Simulation summary

With ωB97M-V//ωB97X-D3(BJ), we obtain for the gas-phase dissociative ionization e⁻ + SnHMe → SnMe⁺ + H + 2 e⁻ (remark: not checked against measurements) an E_th (thermochemical, 0 K) of 9.32 eV.
With r2SCAN+rVV10//rev-vdW-DF2, we obtain for [Ru(cyclo-CH2CHCHCHCHCH)(CO)3] adsorbed on the (10-15) surface of ruthenium (remark: the same calculation in rev-vdW-DF2 missed its lab check) a formation energy (reference phases: Ru(s), CH4(g), H2O(g), H2(g)) of 8.33 eV.
With ωB97X-D3(BJ), we obtain for gaseous Mo(CO)2(NH3)⁺ (quartet, cation of: amminedicarbonylmolybdenum) (remark: a ground state's spin is unsure) a max. Hirshfeld spin population per carbonyl ligand of 0.15 and an ammine ligand spin population (Hirshfeld) of 0.05.
With GGA-PBEsol, we obtain for rutile-phase TiO2 (I212121 film in (100) orientation, strained 0% along both in-plane directions) (remark: not checked against measurements; its symmetry isn't settled) a ΔE_strain relative to the unstrained structure of 0.0 meV per formula unit and a mean of the two in-plane principal stresses (tension taken as positive) of 0.0 GPa.
Calculations on an O atom (bonded to 1 In and 2 Ga; 3.25 Å from the defect) at an O vacancy (charge 0; the missing O was bonded to 2 In and 1 Zn; nearest metals Zn at 1.6 Å, In at 1.9 Å, In at 1.9 Å, Ga at 3.3 Å and Zn at 3.6 Å) in a-InGaZnO4 (cooling rate 3 K/ps) with HSE06 on r2SCAN geometries (remark: such values missed their lab check; a learned potential made the glass) yield a C_Q (e²qQ/h) of ¹⁷O of 5.25 MHz.
Calculations on the reaction Al (adatom) + Ga (top layer) → Al (top layer) + Ga (adatom) (an adatom's exchange into the top layer) on clean (110)-oriented GaAs surface (surface cell area 1.35 nm²) with rev-vdW-DF2//r2SCAN+rVV10 (remark: not checked against measurements) yield a reaction barrier of 0.78 eV and a reverse activation energy from an intermediate of 1.37 eV.
Calculations on a self-supporting film (orientation (100), thickness 1.1 nm) of Mo in Im-3m (conduction along [001] at 300 K, 7 atomic planes thick) with PBEsol + non-self-consistent spin-orbit coupling on rescaled r2SCAN geometries (remark: not checked against measurements; functionals differ widely on its moments) yield a ballistic conductance per unit width G/W of 13.7 G₀/nm, an area-specific ballistic conductance G_bal/A of 0.966 ×10¹⁵ S/m², a bulk-normalized ballistic conductance per area of 0.746 and a σ/σ_bulk (same constant τ) of 0.394.
Calculations on an extra Cd atom in organosilicate glass (SiCOH) with two methyl groups to three Si (charge 0, mean over cells' lowest sites) with r2SCAN+rVV10 on r2SCAN geometries (remark: not checked against measurements; the glass is a bond-switching model) yield a solution energy with respect to elemental bulk Cd of 1.03 eV and an incorporation energy relative to an isolated Cd atom of -0.30 eV.
Calculations on acetic acid adsorbed on Si(100)-(2×1), with one H on each dimer atom (1.18 nm² cell, gas at 10 Pa) with transition-state theory on rev-vdW-DF2//r2SCAN+rVV10 (remark: not checked against measurements) yield a log10 of the equilibrium fractional coverage by the intact molecule at 250 °C, ignoring reactions of -9.3.
With PBEsol at r2SCAN's lattice, we obtain for interstitial F next to interstitial H in monoclinic ZrO2 in P21/c (charge +1, C1 symmetry) a H-O bond distance at the defect site of 0.991 angstrom, a H···O distance from the defect H atom to the nearest acceptor it points toward of 1.797 angstrom and a shortest F–O bond length at the defect of 2.185 angstrom.
Calculations on a Si-for-Hf substitution in polar orthorhombic HfO2 in Pca21 (charge -1, spin 1/2, about C1 symmetry, nucleus: O with 3 Hf at 2.07 to 2.19 Å, 2.55 Å from the atom with the most spin) with r2SCAN on HSE06 geometries (remark: the electron may be partly the host's own; in a test radical the isotropic part was over 25% off the all-electron value) yield a ¹⁷O A_iso of -27.8 MHz and an anisotropic ¹⁷O hyperfine coupling constant b (A∥ = a + 2b) of -3.52 MHz.
Calculations on a Sc-for-Ga substitution in β-Ga2O3 (charge 0, on the Ga site with 6 O at 1.94 to 2.07 Å, atom: O with 3 Ga at 1.86 to 2.07 Å and 1 Sc at 2.13 Å, 2.1 Å from the defect) with r²SCAN yield a net Bader charge on O in the ground state of -1.33 e and a Bader charge difference Δq of O (defective minus pristine crystal) of -0.02 e.
Calculations on the reaction Si-F + NH3 → Si-NH2 + HF of one molecule with one Si-F bond in FSG dielectric (SiOF) with [F] = 7 at.% (Si36F8O68) (single site chosen for low product energy, bond length: 1.58 Å, attacked Si coordination: 1 F + 3 O, leaving F coordination: 1 Si) with r2SCAN+rVV10 (remark: this method missed its lab check on reaction energies; the glass is a bond-switching model) yield a final-state energy relative to the free reactant molecule and pristine glass (by-product in the gas phase, negative if exoergic) of 0.70 eV.
With PBEsol at r2SCAN's lattice, we obtain for a complex of a F-for-O substitution and a Si-site vacancy in Si2N2O in Cmc21 (charge -3, C1 symmetry, atom: the defect's F, with 1 Si as neighbours) an Einstein frequency along the stiffest axis (all other atoms fixed) of 710 cm^-1.
With DFT-LDA, we obtain for layered hexagonal Al0.67Sc0.33N doped with 8.33 cat% Gd, held flat (stress-free, Al28Sc16Gd4N48 SQS supercell, one configuration) (remark: not checked against measurements) a total energy difference with respect to the wurtzite phase of 65.5 meV per formula unit.
Calculations on fluorine substituting for oxygen in amorphous gallium zinc oxide with Ga:Zn = 1:5 (site: O, original bonds: Zn 1.82/2.05/2.12/2.18 Å, Fermi level: CBM, reference states: ½F2 and ½O2) with DD-PBE0 (remark: a learned potential made the glass; not checked against measurements; one site in one model) yield a defect formation energy E^f[X^q] for q = +1 of -0.24 eV and a defect formation energy E^f[X^q] for q = -1 of -0.76 eV.
Calculations on vacancy-assisted Ag migration in TiC in Fm-3m (replacing titanium, with a titanium-site vacancy as its partner) with r²SCAN (remark: not checked against measurements; a lower path may be missing; activation energies built on it missed their lab check) yield an activation energy for migration in three dimensions of 6.13 eV and a highest saddle-point energy for solute jumps, relative to the most stable solute–vacancy pair of 6.13 eV.
With r2SCAN on r2SCAN+rVV10 geometries, we obtain for a free-standing (011) film of 6 cation layers cut from polar orthorhombic (Pca21) Hf0.5Zr0.5O2 (polar axis c, Hf and Zr in alternate planes, with 1 × (OH⁻ added on the positive face and H⁺ added on the negative face) per 37 Å² cell) (remark: not checked against measurements; sensitive to the arrangement of H) an E_vac at the face with positive polarisation charge referenced to E_vac at the face with negative polarisation charge of 1.11 eV.
Calculations on the reaction C (second layer) + Si (top layer) → C (top layer) + Si (second layer) (direct exchange between the top two layers; the two bonded atoms swap places directly, with no adatom or vacancy to help) on H-covered Si(001)-2×1, strained by +1.5% in its plane (2.44 nm² cell) with transition-state theory on HSE06-D3(BJ)//r2SCAN+rVV10 (remark: not checked against measurements) yield a lg(k/s⁻¹) at 400 °C of -8.9, a lg(k/s⁻¹) at 600 °C of -3.7, a lg(k/s⁻¹) at 800 °C of -0.5 and a lg(k/s⁻¹) at 1000 °C of 1.7.
Calculations on one adsorbed Mo atom on an Co(0001) substrate with RPBE (remark: the same calculation in r2SCAN+rVV10 missed its lab check on metal adatoms; functionals disagree on its spin) yield an adsorption energy relative to the free atom (negative = bound) of -3.409 eV.
With scalar-relativistic Hartree-Fock, we obtain for an isolated pair of neutral V and Pb atoms (lowest electronic state found, classical scattering by the repulsive part of the potential, by centre-of-mass energy) (remark: not checked against measurements) a momentum-transfer cross section at 100 eV of 5.05 Å², a momentum-transfer cross section at 300 eV of 3.07 Å², a momentum-transfer cross section at 1000 eV of 1.65 Å² and a momentum-transfer cross section at 3000 eV of 0.884 Å².
Calculations on a neutral S atom interacting with a neutral Cu atom in vacuum (CM-frame energies, classical scattering off the repulsive wall of the lowest electronic state found) with scalar-relativistic MP2 (remark: not checked against measurements; less sure, as one determinant describes the pair poorly) yield a momentum-transfer cross section at 3000 eV of 0.443 Å².
With B2GP-PLYP-D3(BJ)//ωB97X-D3(BJ), we obtain for H⁻ formation from gaseous SnHBr2 by electron-induced ion-pair dissociation, leaving SnBr2⁺ (remark: not checked against measurements) an E_th (thermochemical, 0 K) of 9.92 eV.
With r2SCAN on r2SCAN+rVV10 geometries, we obtain for the reaction Si-C + CH3OH → Si-OCH3 + H-C of one molecule with one Si-C bond in non-crystalline SiCN hydrogenated to 39 at.% H (cell formula Si36N22C28H54) (lowest value found among bonds of this type) (remark: the same calculation in r2SCAN+rVV10 missed its lab check on reaction energies; the glass is a bond-switching model) an energy of reaction from the separated gas molecule and glass, negative when energetically favored of -1.93 eV.